Calculated properties

PBE gives a two-dimensional crystal of SiGeS₂Se₂ a conduction band minimum below the vacuum level of 5.85 eV.
PBE+D3(BJ) predicts that a two-dimensional crystal of BiAsS₃ has a conduction band minimum below the vacuum level of 4.45 eV.
RPBE gives a two-dimensional crystal of Bi₂Se₃ (bismuth triselenide) a conduction band minimum below the vacuum level of 4.37 eV.
HSE06 predicts that a two-dimensional crystal of ordered WS₁.₅Se₀.₅ (remark: doubtful) has a conduction band minimum below the vacuum level of 3.71 eV.
PBEsol predicts that a two-dimensional crystal of Sb₂SeTe₂ (-0.75% uniaxial strain along the shortest lattice vector) (remark: doubtful) has a conduction band minimum below the vacuum level of 4.11 eV.
r2SCAN predicts that a two-dimensional crystal of GaTe (gallium(II) telluride) has a conduction band minimum below the vacuum level of 3.70 eV.
r2SCAN predicts that a two-dimensional crystal of GaSe (gallium(II) selenide) has a conduction band minimum below the vacuum level of 3.41 eV.
r2SCAN predicts that a two-dimensional crystal of ordered W₀.₅Mo₀.₅O₃ (+2% in-plane biaxial strain) (remark: doubtful) has a conduction band minimum below the vacuum level of 7.37 eV.
optB88-vdW predicts that a two-dimensional crystal of MoO₂Br₂ (molybdenum dioxydibromide) has a conduction band minimum below the vacuum level of 5.91 eV.
r2SCAN gives a sheet of InSe a conduction band minimum below the vacuum level of 4.26 eV.
PBEsol gives a two-dimensional crystal of MoS₂ (molybdenum(IV) sulfide) a conduction band minimum below the vacuum level of 4.12 eV.
PBEsol gives a two-dimensional crystal of Sb₂Te₃ (antimony tritelluride) (+1.6% uniaxial strain along the shortest lattice vector, other dimensions fixed) a conduction band minimum below the vacuum level of 4.41 eV.